DFT results

[r2SCAN] Ti3TaNbRu5 (Pm): mean distance from Nb to its 14 nearest neighbours = 2.883 Å, mean distance from Ta to its 14 nearest neighbours = 2.878 Å